W3MoS2Se6 in P3m1, -0.8% biaxial strain in the (0001) plane | CHGNet 0.3.0+D3(BJ) (machine-learned potential) | cell volume per atom 19.2 Å³ per atom